YLaO3 (P3m1) was studied in SevenNet-0 (machine-learned potential), where its volume equals 15 Å³ per atom.
The P(Te) defect (site 1 of 3) in VMoSeTe3 (P3m1) (1 of 12 replaced) was studied in r2SCAN+D3(BJ), where its substitution energy equals 0.5 eV.
VHfSi (P4/nmm) was studied in r2SCAN, where its density of states within about 0.4 eV of the Fermi level equals 0.442 states/eV per atom.
The Hf(Ta) defect in Al2TaTi (Pmmm) (1 of 8 replaced) was studied in r2SCAN (remark: doubtful: it includes the strain energy of another functional's geometry), where its substitution energy equals -0.1 eV.
Within LDA, the (11-20) face of ordered Sc0.5Ga0.5N (P3m1) (5.1 Å thin film) is found to have an ionization energy of 4.4 eV.
The (110) face of NaCl-type LiH (18.3 Å thin film) was studied in LAK (remark: doubtful: it includes the strain energy of another functional's geometry), where its surface energy equals 0.8 J/m².
Within PBEsol, a neutral Ag-on-Sn antisite in AgLi5AlSn (R3m) (32-atom cell) is found to have a density of states within about 0.4 eV of the Fermi level of 0.343 states/eV per atom.
Within r2SCAN, the La(Na) defect in Cu2Na (Fd-3m) (1 of 8 replaced) is found to have a lattice constant a of 7.209 Å, a mean distance from the doped site to its 16 nearest neighbours of 3.069 Å and a change in volume per atom of 2.846 %.
An atomically thin sheet of In6Te2Se3S (Cm) (1L) was studied in PBE+D3(BJ), where its ionization energy equals 5.8 eV.
Within BLYP, the (110) surface of MoNiSi (F-43m) (7.8 Å film) is found to have a work function of 4.1 eV.
The (110) face of NbYBa2O6 (Fm-3m) (8.9 Å thin film) was studied in PBEsol, where its electron affinity equals 3.0 eV.
Within HSE03, the (010) surface of In3Al2PAs4 (Cm) (4.2 Å film) is found to have a theoretical band gap of 2.3 eV.
Within PBEsol, the (100) surface of TiW (Cmmm) (7.8 Å film) is found to have a surface energy of 2.8 J/m².
Within PET-MAD-S 1.6 (machine-learned potential), Mo4Nb3 (C2/m) is found to have a volume of 17 Å³ per atom.
The (010) face of AlNb (Cmmm) (19.3 Å thin film) was studied in PBEsol, where its density of states within about 0.2 eV of the Fermi level equals 0.494 states/eV per atom.
ordered Rb0.5K0.5Ba1.5Sr1.5 (Pm) was studied in r2SCAN, where its density of states within about 0.4 eV of the Fermi level equals 1.354 states/eV per atom and its energy of mixing from RbKBa6 and RbKSr6 in the P-6m2 structure equals -1.581 meV/atom.
The (101) face of Ru5NbTi4 (P4/m) (8.4 Å thin film) was studied in r2SCAN+rVV10 (remark: doubtful: it includes the strain energy of another functional's geometry), where its surface energy equals 3.3 J/m².
Within rev-vdW-DF2, a (100)-oriented film of GaSb (thickness ≈ 11 Å, As substituted for the outermost Sb) is found to have a density of states within about 0.2 eV of the Fermi level of 0.434 states/eV per atom.
The Sb(Pt) defect in tetragonal PtS (1 of 16 replaced) was studied in r2SCAN (remark: doubtful: two programs disagree under PBEsol), where its theoretical gap between filled and empty levels equals 0.000 eV.
The neutral Va(Pt) defect (site 2 of 3) in AuPt3Sr4As4 (Pmm2) (24-atom host supercell, chemical potentials taken from the elemental phases) was studied in PET-MAD-S 1.6 (machine-learned potential), where its formation energy equals 1.0 eV.
Measurements on AlAs (F-43m) find an electron affinity of 3.5 eV (approximate value). The (110) face of zinc-blende AlAs (18.2 Å thin film) was studied in PBE, where its electron affinity equals 4.3 eV.
A (110)-oriented film of InAs (thickness ≈ 11 Å, Sb substituted for the outermost As) was studied in HSE06, where its ionization energy equals 4.8 eV.
AlGaO3 (R-3) was studied in PBE, where its lattice constant a equals 4.932 Å and its lattice constant c equals 13.41 Å.
Within PBE, the (11-20) face of ordered Cd0.5Zn0.5Se (P3m1) (12.4 Å thin film) is found to have an electron affinity of 4.2 eV.
Within r2SCAN, the (010) face of monoclinic NaOH (P21/m) (5.1 Å thin film) is found to have a distance between the film's outermost nuclei of 4.559 Å and a shortest distance between two atoms of 0.964 Å.
As measured, Ge3N4 (phase not stated) has a formation enthalpy of -61.9 kJ/mol (298 K). γ-Ge3N4 (Fd-3m) was studied in r2SCAN (remark: doubtful: it includes the strain energy of another functional's geometry), where its formation energy equals -0.1 eV per atom.
Within SevenNet-l3i5 (machine-learned potential), the (010) surface of CoAgCu3 (Imm2) (5.4 Å film) is found to have a surface energy of 1.5 J/m².
In experiments on MnO2 (P42/mnm), a = 4.39, c = 2.87 Å (pyrolusite (β, rutile type)). beta-MnO2 was studied in PBEsol, where its lattice constant a equals 4.376 Å and its lattice constant c equals 2.832 Å.
Within MACE-MPA-0+D3(BJ) (machine-learned potential), Bi2Sb2SeSTe4 (Cm) is found to have a shear modulus (Hill average) of 17.45 GPa, a Young's modulus (Hill average) of 45.32 GPa and a Poisson's ratio (Hill average) of 0.298.
Within r2SCAN+D3(BJ), the (11-20) face of ordered Mg0.5Hg0.5Se (R3m) (4.3 Å thin film) is found to have an electron affinity of 3.8 eV.
The neutral Te(Se) defect (site 2 of 3) in ordered NbSe1.5Te0.5 (P3m1) ((0001) biaxial strain ε = +1%, 24-atom cell, relative to the pure elements) was studied in r2SCAN+rVV10 (remark: doubtful: it includes the strain energy of another functional's geometry), where its formation energy equals 0.7 eV.
Within LDA, the Ru(V) defect in cubic Laves phase V2Zr (1 of 16 replaced) (remark: doubtful: it includes the strain energy of another functional's geometry) is found to have a substitution energy of -1.9 eV.